DFT results

Formula; Space group; Case; Functional; Remark; Result
4H-SiC; P63mc; vacancy of Si next to interstitial F, on the quasi-cubic site of Si, net spin 2 μB at charge -1 and 1 μB at charge -2; hybrid DFT (HSE06); "the spin is unsure; such energies were too low in their lab check"; "vertical optical emission energy, conduction band to defect, charge -1 before capture 0.25 eV; vertical optical ionization energy, electron to the conduction band, initial charge state -2 1.01 eV; vertical luminescence energy for valence-band hole capture, initial defect charge -2 2.13 eV; vertical photoionization energy for hole emission from charge state -1 2.89 eV"
rutile SnO2; -; Mg_{Sn}, total magnetization (μB): 2 for q = 0, 1 for q = -1; hybrid DFT (HSE06); such energies were too low in their lab check; "vertical optical emission energy, conduction band to defect, charge 0 before capture 0.65 eV; vertical optical ionization energy, electron to the conduction band, initial charge state -1 2.83 eV; vertical photoionization energy for hole emission from charge state 0 2.21 eV"
rhombohedral perovskite LaAlO3; -; Va_{O}, total magnetization (μB): 0 for q = +2, 1 for q = +1; DD-r2SCAN; such values missed their lab check; "vertical optical emission energy, conduction band to defect, charge +2 before capture 0.97 eV; vertical optical ionization energy, electron to the conduction band, initial charge state +1 3.50 eV; vertical luminescence energy for valence-band hole capture, initial defect charge +1 2.75 eV; vertical photoionization energy for hole emission from charge state +2 5.27 eV"
monoclinic HfO2; -; Sn_{Hf}-H_{i} complex, net spin moment: 1 μB for charge 0, 0 μB for charge -1, metastable defect configuration for charge -1; DFT (r2SCAN); "one charge is never the lowest (negative U); the host also self-traps holes; such energies were too low in their lab check"; "vertical luminescence energy for valence-band hole capture, initial defect charge -1 2.23 eV; vertical photoionization energy for hole emission from charge state 0 4.35 eV"
hexagonal BN; -; N_{B}, total magnetization (μB): 0 for q = +2, 1 for q = +1; HISS; such values missed their lab check; "vertical optical emission energy, conduction band to defect, charge +2 before capture 5.30 eV; vertical photoionization energy for hole emission from charge state +2 0.96 eV"
cubic yttrium oxide; Ia-3, cubic; substitutional manganese on the yttrium site, on the Y site with 6 O neighbours at a mean 2.28 Å, net spin 3 μB at charge +1 and 4 μB at charge 0; DD-r2SCAN; "the host also self-traps holes; such values missed their lab check"; "vertical luminescence energy for valence-band hole capture, initial defect charge 0 0.88 eV; vertical photoionization energy for hole emission from charge state +1 4.09 eV"
2H-AlN; -; Pt_{Al}, total magnetization (μB): 1 for q = +2, 2 for q = +1; HISS; such values missed their lab check; "vertical optical emission energy, conduction band to defect, charge +2 before capture 4.95 eV; vertical optical ionization energy, electron to the conduction band, initial charge state +1 6.38 eV; vertical luminescence energy for valence-band hole capture, initial defect charge +1 0.24 eV; vertical photoionization energy for hole emission from charge state +2 1.67 eV"
monoclinic Ga2O3; -; Mo_{Ga}, 4-coordinate Ga site, mean Ga–O bond length 1.84 Å, spin-only moments 0 μB (charge +3) and 1 μB (charge +2), charge +2 in a higher-lying local minimum; hybrid DFT (HSE06); such energies were too low in their lab check; "vertical optical emission energy, conduction band to defect, charge +3 before capture 1.21 eV; vertical optical ionization energy, electron to the conduction band, initial charge state +2 3.72 eV"
zincblende ZnS; F-43m, No. 216; N_{S}, total magnetization (μB): 1 for q = +2, 0 for q = +1; HISS; "it has rearranged away from the named sites; such values missed their lab check"; "vertical optical emission energy, conduction band to defect, charge +2 before capture 2.43 eV; vertical photoionization energy for hole emission from charge state +2 1.50 eV"
monoclinic ZrO2; P21/c; N on O's site, on the O site with 4 Zr neighbours at a mean 2.21 Å, net spin 1 μB at charge 0 and 0 μB at charge -1, in a metastable form at charge 0; HISS; "one charge is never the lowest (negative U); such values missed their lab check"; "vertical optical emission energy, conduction band to defect, charge 0 before capture 2.69 eV; vertical optical ionization energy, electron to the conduction band, initial charge state -1 5.30 eV"
wurtzite GaN; P63mc, No. 186; Li_{Ga}-F_{i} complex, total magnetization (μB): 0 for q = +1, 1 for q = 0; HISS; "the same atoms are lower as another defect; the spin is unsure; may be a broken-symmetry spin state; such values missed their lab check"; "vertical optical emission energy, conduction band to defect, charge +1 before capture 2.28 eV; vertical photoionization energy for hole emission from charge state +1 1.78 eV"
bixbyite In2O3; -; N_{O}-H_{i} complex, net spin moment: 1 μB for charge +1, 0 μB for charge 0, metastable defect configuration for charge +1; HISS; "one charge is never the lowest (negative U); such values missed their lab check"; "vertical optical emission energy, conduction band to defect, charge +1 before capture 1.08 eV; vertical optical ionization energy, electron to the conduction band, initial charge state 0 3.24 eV"
anatase TiO2; I41/amd; vanadium (V, which isn't a vacancy) on Ti's site, net spin 0 μB at charge +1 and 1 μB at charge 0; DD-r2SCAN; "the host also self-traps holes; such values missed their lab check"; "vertical luminescence energy for valence-band hole capture, initial defect charge 0 1.28 eV; vertical photoionization energy for hole emission from charge state +1 3.31 eV"
α-Al2O3; -; As_{O}, net spin moment: 0 μB for charge +3, 1 μB for charge +2, metastable defect configuration for charge +2; DFT (r2SCAN); "it has rearranged away from the named sites; one charge is never the lowest (negative U); such energies were too low in their lab check"; "vertical optical emission energy, conduction band to defect, charge +3 before capture 1.78 eV; vertical optical ionization energy, electron to the conduction band, initial charge state +2 5.46 eV; vertical luminescence energy for valence-band hole capture, initial defect charge +2 1.69 eV; vertical photoionization energy for hole emission from charge state +3 5.37 eV"
C; Fd-3m; Y on C's site, net spin 1 μB at charge 0 and 0 μB at charge -1; DD-r2SCAN; such values missed their lab check; "vertical optical emission energy, conduction band to defect, charge 0 before capture 2.66 eV; vertical optical ionization energy, electron to the conduction band, initial charge state -1 3.47 eV; vertical luminescence energy for valence-band hole capture, initial defect charge -1 2.12 eV; vertical photoionization energy for hole emission from charge state 0 2.93 eV"
wurtzite ZnO; -; Pb_{Zn}, total magnetization (μB): 1 for q = +1, 0 for q = 0; hybrid DFT (HSE06); such energies were too low in their lab check; "vertical optical emission energy, conduction band to defect, charge +1 before capture 0.32 eV; vertical optical ionization energy, electron to the conduction band, initial charge state 0 1.82 eV; vertical luminescence energy for valence-band hole capture, initial defect charge 0 0.73 eV; vertical photoionization energy for hole emission from charge state +1 2.22 eV"
tetragonal SrTiO3; I4/mcm, No. 140; Os_{Ti}, total magnetization (μB): 1 for q = +3, 2 for q = +2; HISS; "depends on the cell's size; may include a distortion of the host itself; such values missed their lab check"; "vertical optical emission energy, conduction band to defect, charge +3 before capture 1.95 eV; vertical optical ionization energy, electron to the conduction band, initial charge state +2 3.81 eV; vertical luminescence energy for valence-band hole capture, initial defect charge +2 0.25 eV; vertical photoionization energy for hole emission from charge state +3 2.11 eV"
diamond cubic Si; -; S_{Si}-Te_{Si} complex, total magnetization (μB): 0 for q = +2, 1 for q = +1; DFT (r2SCAN); "depends on the cell's size; such energies were too low in their lab check"; "vertical optical emission energy, conduction band to defect, charge +2 before capture 0.29 eV; vertical optical ionization energy, electron to the conduction band, initial charge state +1 0.34 eV; vertical luminescence energy for valence-band hole capture, initial defect charge +1 0.44 eV; vertical photoionization energy for hole emission from charge state +2 0.48 eV"
α-quartz SiO2; P3221, No. 154; F_{O}-Hf_{Si} complex, net spin moment: 1 μB for charge 0, 0 μB for charge -1, metastable defect configuration for charge -1; DD-r2SCAN; "it has rearranged away from the named sites; one charge is never the lowest (negative U); such values missed their lab check"; "vertical optical emission energy, conduction band to defect, charge 0 before capture 1.98 eV; vertical optical ionization energy, electron to the conduction band, initial charge state -1 6.14 eV; vertical luminescence energy for valence-band hole capture, initial defect charge -1 4.44 eV; vertical photoionization energy for hole emission from charge state 0 8.60 eV"
HfZrO4; Pc, No. 7; Ta_{Hf}, total magnetization (μB): 1 for q = -2, 0 for q = -3; hybrid DFT (HSE06); "one charge is never the lowest (negative U); the host also self-traps holes; such energies were too low in their lab check"; vertical luminescence energy for valence-band hole capture, initial defect charge -3 3.94 eV
ZB GaAs; -; Sn_{Ga}-Va_{Ga} complex, total magnetization (μB): 2 for q = 0, 1 for q = -1; hybrid DFT (HSE06); such energies were too low in their lab check; "vertical optical emission energy, conduction band to defect, charge 0 before capture 0.91 eV; vertical optical ionization energy, electron to the conduction band, initial charge state -1 1.17 eV; vertical luminescence energy for valence-band hole capture, initial defect charge -1 0.17 eV; vertical photoionization energy for hole emission from charge state 0 0.44 eV"
MgO; Fm-3m, No. 225; Mn_{Mg}, total magnetization (μB): 3 for q = +2, 4 for q = +1; HISS; such values missed their lab check; "vertical optical emission energy, conduction band to defect, charge +2 before capture 4.13 eV; vertical optical ionization energy, electron to the conduction band, initial charge state +1 7.56 eV; vertical luminescence energy for valence-band hole capture, initial defect charge +1 0.25 eV; vertical photoionization energy for hole emission from charge state +2 3.68 eV"